DFT results

a monolayer of In2Se3 based on the α-In2Se3 structure (in a form that is polar, but stacked as AbBaC, on the polar form's lattice) was studied in DFT-LDA (remark: not checked against measurements), where its energy relative to the polar form equals 10.82 meV per 5-atom cell.